Computed values

Crystal  System  Method  Remark  Mean effective coordination number of Mg  Mean bond length of Mg [Å]  Mean Bader charge of Mg [e]  Shortest distance from Mg to Mg [Å]  Shortest distance from Mg to O vacancy [Å]  Mean change in the bond vectors far from the dopants [Å]
unsupported (01-12) slab of corundum-type α-Al2O3 (space group R-3c) containing 8 cation layers  hkl referred to a 4.8×4.8×13.0 Å cell, p(2×2) surface cell, clean surfaces, 2 Mg substituting Al and 1 O vacancy per 97 Å², dopants in cation layer 2  r²SCAN+rVV10  not checked against measurements; includes a move of the O vacancy to the surface  5.2  2.022  1.67  3.49  2.07  0.00